Compound; Case; Theory; Remark; Result
isolated neutral Co–Pt atom pair; zero of energy at infinitely separated atoms, lowest electronic state obtained; scalar-relativistic MP2; "not checked against measurements; lacks spin-orbit coupling, which matters here; less sure, as one determinant describes the pair poorly"; "interatomic potential energy U(r) at r = 1.5 Å 10.82 eV; interatomic potential energy U(r) at r = 1.6 Å 5.402 eV; interatomic potential energy U(r) at r = 1.8 Å 0.303 eV; interatomic potential energy U(r) at r = 2 Å -1.779 eV"
an isolated pair of neutral V and Zr atoms; lowest electronic state found, relative to the separate atoms; scalar-relativistic ωB97M-V; not checked against measurements; "interatomic potential energy U(r) at r = 0.6 Å 882.8 eV; interatomic potential energy U(r) at r = 0.7 Å 521.1 eV; interatomic potential energy U(r) at r = 0.8 Å 303.4 eV; interatomic potential energy U(r) at r = 0.9 Å 178.6 eV; interatomic potential energy U(r) at r = 1 Å 108.4 eV; interatomic potential energy U(r) at r = 1.1 Å 65.09 eV"
an isolated pair of neutral Ir and Pt atoms; lowest electronic state found, relative to the separate atoms; scalar-relativistic MP2; "not checked against measurements; lacks spin-orbit coupling, which matters here; less sure, as one determinant describes the pair poorly"; "interatomic potential energy U(r) at r = 2 Å -2.494 eV; interatomic potential energy U(r) at r = 2.2 Å -3.097 eV"
isolated neutral Cl–Zr atom pair; zero of energy at infinitely separated atoms, lowest electronic state obtained; scalar-relativistic LDA; not checked against measurements; interatomic potential energy U(r) at r = 2 Å -4.940 eV
isolated neutral He–Ir atom pair; zero of energy at infinitely separated atoms, lowest electronic state obtained; scalar-relativistic CCSD(T); "not checked against measurements; lacks spin-orbit coupling, which matters here"; "interatomic potential energy U(r) at r = 2.4 Å 0.420 eV; interatomic potential energy U(r) at r = 2.6 Å 0.176 eV; interatomic potential energy U(r) at r = 2.8 Å 0.098 eV"
isolated neutral Mo–Lu atom pair; zero of energy at infinitely separated atoms, lowest electronic state obtained; scalar-relativistic ωB97M-V; not checked against measurements; "interatomic potential energy U(r) at r = 0.35 Å 10001.1 eV; interatomic potential energy U(r) at r = 0.4 Å 6847.2 eV; interatomic potential energy U(r) at r = 0.45 Å 4803.3 eV; interatomic potential energy U(r) at r = 0.5 Å 3382.6 eV; interatomic potential energy U(r) at r = 0.6 Å 1761.9 eV; interatomic potential energy U(r) at r = 0.7 Å 994.8 eV"
isolated neutral Rb–Cs atom pair; zero of energy at infinitely separated atoms, lowest electronic state obtained; scalar-relativistic LDA; not checked against measurements; "interatomic potential energy U(r) at r = 1.4 Å 68.51 eV; interatomic potential energy U(r) at r = 1.5 Å 50.19 eV; interatomic potential energy U(r) at r = 1.6 Å 36.25 eV; interatomic potential energy U(r) at r = 1.8 Å 19.18 eV; interatomic potential energy U(r) at r = 2 Å 10.17 eV; interatomic potential energy U(r) at r = 2.2 Å 5.344 eV"
isolated neutral Sc–Hf atom pair; zero of energy at infinitely separated atoms, lowest electronic state obtained; scalar-relativistic LDA; not checked against measurements; "interatomic potential energy U(r) at r = 0.3 Å 8551.3 eV; interatomic potential energy U(r) at r = 0.35 Å 5693.3 eV; interatomic potential energy U(r) at r = 0.4 Å 3892.2 eV; interatomic potential energy U(r) at r = 0.45 Å 2707.5 eV; interatomic potential energy U(r) at r = 0.5 Å 1929.1 eV; interatomic potential energy U(r) at r = 0.6 Å 1050.5 eV"
an isolated pair of neutral Ne and Te atoms; lowest electronic state found, relative to the separate atoms; scalar-relativistic MP2; not checked against measurements; "interatomic potential energy U(r) at r = 0.5 Å 1014.8 eV; interatomic potential energy U(r) at r = 0.6 Å 581.6 eV; interatomic potential energy U(r) at r = 0.7 Å 358.2 eV; interatomic potential energy U(r) at r = 0.8 Å 228.5 eV; interatomic potential energy U(r) at r = 0.9 Å 143.5 eV; interatomic potential energy U(r) at r = 1 Å 89.08 eV"
an isolated pair of neutral P and Xe atoms; lowest electronic state found, relative to the separate atoms; scalar-relativistic ωB97M-V; not checked against measurements; "interatomic potential energy U(r) at r = 1.2 Å 77.17 eV; interatomic potential energy U(r) at r = 1.3 Å 53.63 eV; interatomic potential energy U(r) at r = 1.4 Å 36.90 eV; interatomic potential energy U(r) at r = 1.5 Å 25.20 eV; interatomic potential energy U(r) at r = 1.6 Å 17.16 eV; interatomic potential energy U(r) at r = 1.8 Å 7.995 eV"
an isolated pair of neutral Ni and Ag atoms; lowest electronic state found, relative to the separate atoms; scalar-relativistic r2SCAN; not checked against measurements; interatomic potential energy U(r) at r = 2.2 Å -1.616 eV
an isolated pair of neutral Mn and Cd atoms; lowest electronic state found, relative to the separate atoms; scalar-relativistic LDA; not checked against measurements; "interatomic potential energy U(r) at r = 1.3 Å 40.39 eV; interatomic potential energy U(r) at r = 1.4 Å 27.19 eV; interatomic potential energy U(r) at r = 1.5 Å 18.18 eV; interatomic potential energy U(r) at r = 1.6 Å 12.08 eV; interatomic potential energy U(r) at r = 1.8 Å 5.134 eV; interatomic potential energy U(r) at r = 2 Å 2.036 eV"
an isolated pair of neutral F and Co atoms; lowest electronic state found, relative to the separate atoms; scalar-relativistic Hartree-Fock; not checked against measurements; "interatomic potential energy U(r) at r = 0.125 Å 11671.4 eV; interatomic potential energy U(r) at r = 0.15 Å 8424.5 eV; interatomic potential energy U(r) at r = 0.2 Å 4773.5 eV; interatomic potential energy U(r) at r = 0.25 Å 2966.1 eV; interatomic potential energy U(r) at r = 0.3 Å 1984.3 eV; interatomic potential energy U(r) at r = 0.35 Å 1387.7 eV"
isolated neutral N–Ge atom pair; zero of energy at infinitely separated atoms, lowest electronic state obtained; scalar-relativistic CCSD(T); not checked against measurements; "interatomic potential energy U(r) at r = 0.125 Å 10634.1 eV; interatomic potential energy U(r) at r = 0.15 Å 7654.6 eV; interatomic potential energy U(r) at r = 0.2 Å 4347.9 eV; interatomic potential energy U(r) at r = 0.25 Å 2732.1 eV; interatomic potential energy U(r) at r = 0.3 Å 1853.5 eV; interatomic potential energy U(r) at r = 0.35 Å 1285.1 eV"
isolated neutral Li–Tl atom pair; zero of energy at infinitely separated atoms, lowest electronic state obtained; scalar-relativistic MP2; "not checked against measurements; lacks spin-orbit coupling, which matters here"; "interatomic potential energy U(r) at r = 2.2 Å 0.004 eV; interatomic potential energy U(r) at r = 2.4 Å -0.368 eV"
an isolated pair of neutral Ru and Pb atoms; lowest electronic state found, relative to the separate atoms; scalar-relativistic PBE0; not checked against measurements; "interatomic potential energy U(r) at r = 0.4 Å 8102.7 eV; interatomic potential energy U(r) at r = 0.45 Å 5657.6 eV; interatomic potential energy U(r) at r = 0.5 Å 4068.6 eV; interatomic potential energy U(r) at r = 0.6 Å 2258.4 eV; interatomic potential energy U(r) at r = 0.7 Å 1307.5 eV; interatomic potential energy U(r) at r = 0.8 Å 772.2 eV"
isolated neutral Cl–Hg atom pair; zero of energy at infinitely separated atoms, lowest electronic state obtained; scalar-relativistic r2SCAN; not checked against measurements; "interatomic potential energy U(r) at r = 0.3 Å 7933.1 eV; interatomic potential energy U(r) at r = 0.35 Å 5347.0 eV; interatomic potential energy U(r) at r = 0.4 Å 3715.3 eV; interatomic potential energy U(r) at r = 0.45 Å 2637.6 eV; interatomic potential energy U(r) at r = 0.5 Å 1917.0 eV; interatomic potential energy U(r) at r = 0.6 Å 1082.3 eV"
an isolated pair of neutral C and Ar atoms; lowest electronic state found, relative to the separate atoms; scalar-relativistic MP2; not checked against measurements; "interatomic potential energy U(r) at r = 0.35 Å 766.8 eV; interatomic potential energy U(r) at r = 0.4 Å 550.6 eV; interatomic potential energy U(r) at r = 0.45 Å 409.7 eV; interatomic potential energy U(r) at r = 0.5 Å 315.2 eV; interatomic potential energy U(r) at r = 0.6 Å 199.1 eV; interatomic potential energy U(r) at r = 0.7 Å 123.7 eV"
isolated neutral Zn–Cd atom pair; zero of energy at infinitely separated atoms, lowest electronic state obtained; scalar-relativistic PBE0; not checked against measurements; "interatomic potential energy U(r) at r = 0.8 Å 405.8 eV; interatomic potential energy U(r) at r = 0.9 Å 257.4 eV; interatomic potential energy U(r) at r = 1 Å 165.7 eV; interatomic potential energy U(r) at r = 1.1 Å 106.2 eV; interatomic potential energy U(r) at r = 1.2 Å 67.83 eV; interatomic potential energy U(r) at r = 1.3 Å 43.88 eV"
an isolated pair of neutral Na and Fe atoms; lowest electronic state found, relative to the separate atoms; scalar-relativistic PBE0; not checked against measurements; "interatomic potential energy U(r) at r = 1 Å 51.96 eV; interatomic potential energy U(r) at r = 1.1 Å 32.98 eV; interatomic potential energy U(r) at r = 1.2 Å 21.19 eV; interatomic potential energy U(r) at r = 1.3 Å 14.12 eV; interatomic potential energy U(r) at r = 1.4 Å 9.257 eV; interatomic potential energy U(r) at r = 1.5 Å 6.139 eV"
isolated neutral Fe–Rh atom pair; zero of energy at infinitely separated atoms, lowest electronic state obtained; scalar-relativistic Hartree-Fock; not checked against measurements; interatomic potential energy U(r) at r = 2 Å 2.014 eV
isolated neutral V–As atom pair; zero of energy at infinitely separated atoms, lowest electronic state obtained; scalar-relativistic ωB97M-V; not checked against measurements; interatomic potential energy U(r) at r = 2 Å -1.467 eV
isolated neutral C–Tl atom pair; zero of energy at infinitely separated atoms, lowest electronic state obtained; scalar-relativistic r2SCAN; "not checked against measurements; lacks spin-orbit coupling, which matters here"; "interatomic potential energy U(r) at r = 0.8 Å 153.3 eV; interatomic potential energy U(r) at r = 0.9 Å 93.85 eV; interatomic potential energy U(r) at r = 1 Å 58.45 eV; interatomic potential energy U(r) at r = 1.1 Å 36.50 eV; interatomic potential energy U(r) at r = 1.2 Å 22.52 eV; interatomic potential energy U(r) at r = 1.3 Å 13.49 eV"
isolated neutral K–Sn atom pair; zero of energy at infinitely separated atoms, lowest electronic state obtained; scalar-relativistic r2SCAN; not checked against measurements; "interatomic potential energy U(r) at r = 0.6 Å 991.5 eV; interatomic potential energy U(r) at r = 0.7 Å 584.2 eV; interatomic potential energy U(r) at r = 0.8 Å 359.9 eV; interatomic potential energy U(r) at r = 0.9 Å 233.7 eV; interatomic potential energy U(r) at r = 1 Å 157.5 eV; interatomic potential energy U(r) at r = 1.1 Å 108.3 eV"